First-principles data

Q: What does HSE give for the Co interstitial (Co_i) in diamond-cubic germanium in Fd-3m (at the measured lattice, charge +1, spin 1, about Td symmetry, nucleus: Co with 10 Ge at 2.52 to 2.85 Å, part of the defect and with the most spin) (remark: transition-metal guests' couplings missed their lab check; the orbital term is left out, and may be large)?
A: The cobalt-59 hyperfine interaction tensor eigenvalue closest to zero is -117 MHz, the intermediate-magnitude principal value of the ⁵⁹Co hyperfine tensor is -117 MHz, the largest-magnitude principal value of the ⁵⁹Co hyperfine tensor is -117 MHz and the core spin-polarization correction to the ⁵⁹Co isotropic hyperfine parameter a_iso is -236 MHz.